Simulation summary

SnTlCsF6 (P312, no. 149) by DFT (PBEsol) → lowest Γ-point phonon frequency excluding acoustic modes (imaginary reported as negative) -27.70 cm^-1, average high-frequency dielectric constant 2.198, long-wavelength refractive index n_∞ averaged over polarisation directions 1.482, signed birefringence (n_ε − n_ω) -0.091
MnSrGe (P4/nmm, no. 129) by SevenNet-0 (machine-learned potential) → lowest Γ-point phonon frequency excluding acoustic modes (imaginary reported as negative) 62.08 cm^-1
SrCaY2Au4Zn4 (C2/m), +2.4% biaxial strain in the (001) plane by MACE-MPA-0 (machine-learned potential) → lowest Γ-point phonon frequency excluding acoustic modes (imaginary reported as negative) 38.94 cm^-1
CsCuI2 (P4/nmm) by PET-MAD-S 1.6 (machine-learned potential) → lowest Γ-point phonon frequency excluding acoustic modes (imaginary reported as negative) -47.85 cm^-1
MgP4O8 (P-1, no. 2) by MACE-MPA-0 (machine-learned potential) → lowest Γ-point phonon frequency excluding acoustic modes (imaginary reported as negative) -389.4 cm^-1
ordered In0.875Al0.125As (R3m, no. 160) by DFT (PBEsol) → lowest Γ-point phonon frequency excluding acoustic modes (imaginary reported as negative) 22.48 cm^-1, average lattice thermal conductivity at 300 K 14.47 W/m·K, κ_L perpendicular to c at 300 K 15.61 W/m·K, lattice contribution to the c-axis thermal conductivity at 300 K 12.19 W/m·K, average lattice thermal conductivity of the isotopically pure crystal at 300 K 14.49 W/m·K
CoMnSi4 (P4/mmm, no. 123) by DFT (PBEsol) → lowest Γ-point phonon frequency excluding acoustic modes (imaginary reported as negative) 100.6 cm^-1
BiCa3BrCl2 (P4/mmm, no. 123) by PET-OMAD-S (machine-learned potential) → lowest Γ-point phonon frequency excluding acoustic modes (imaginary reported as negative) -36.34 cm^-1